According to r2SCAN, Au$_{2}$Pd$_{2}$Zr in C2/m has a states at Fermi level with spin-orbit coupling of 0.45 per eV per atom.